the study of a defect in HSE06 (with r²SCAN+rVV10's lattice and size correction) gives Y on Sr's site in Sr3La(CN2)2F5 (P1) a HSE06 donor transition level of the dopant below the conduction-band minimum of 1.01 eV, a HSE06 defect acceptor level above the VBM of 4.05 eV and a HSE06 trap depth of the deepest defect level, relative to the nearest band edge of 1.01 eV.
the study of a defect in HSE06 (on r²SCAN+rVV10's structures) predicts that a Nb_{Hf} center in HfCl4 (hafnium tetrachloride) (P2/c) has a HSE06 donor transition level of the dopant below the conduction-band minimum of 3.11 eV, a HSE06 defect acceptor level above the VBM of 3.89 eV and a HSE06 trap depth of the deepest defect level, relative to the nearest band edge of 2.09 eV.